First-principles data

We ran hybrid DFT (HSE06) on an In atom (bonded to 1 H at 2.11 Å and 3 As at 2.56 to 2.58 Å; bonded to the added H; 8.0 Å into the In0.5Ga0.5As from the interface) at interstitial H (charge +1; 9.0 Å into the In0.5Ga0.5As from the interface) in a stack of Al2O3 on the As-terminated In0.5Ga0.5As(001) surface (remark: one small model of the interface; the alloy is an ordered stand-in) and found that its q_IAO(In) in the ground state is 0.35 e.
We ran hybrid DFT (HSE06) on an In atom (bonded to 4 O at 2.03 to 2.12 Å; 4.8 Å from the defect's centre; 5.6 Å into the amorphous InGaZnO4 from the other interface) at an O vacancy with added 2 H (charge +4; 5.5 Å into the amorphous InGaZnO4 from the interface) in a stack of a-HfO2-coated a-InGaZnO4 (remark: one small model of the interface; includes a wider rearrangement of the stack; atoms move off their sites; the passivant doesn't stay bonded at the defect) and found that its q_IAO(In) in the ground state is 1.21 e.